Computed values

We ran r2SCAN+rVV10 on a (1 1 -1) slab of monoclinic PtSrH3 (C2/c, #15) and found that its surface energy γ is 0.60 J m-2.